Simulation summary

Formula	System	Functional	Remark	Result
α-cristobalite SiO2(101) with 4.9 single silanols per nm²	reaction O-MoCl4* + NH3 → O-MoCl3(NH2)* + HCl (co-reactant's ligand exchange; following O-H* + MoCl5 → O-MoCl4* + HCl; the grafted Mo is bonded to one O of the surface), 1.63 nm² cell	HSE06-D3(BJ)//r2SCAN+rVV10 with a CCSD(T) cluster correction	not checked against measurements	pre-reaction adsorption energy, negative when bound -1.46 eV; net reaction energy including product desorption, from separated reactants to separated products 0.22 eV; reaction energy from separated reactants to adsorbed products, before desorption -0.29 eV; E_des of the gaseous product 0.51 eV
Si(100)-(2×1), with one Cl on each dimer atom	etch step (*Si)2SiCl2 + H2O(g) → (*Si)SiCl2(OH) + *SiH (H2O breaking the Si-Si back bond; once the site has reacted with 1 Cl2), 1.18 nm² cell	RPBE//r2SCAN+rVV10	not checked against measurements; includes the strain of a crowded layer	initial-state adsorption energy Ead (negative for binding) 0.09 eV; product energy relative to the separated reactants -0.90 eV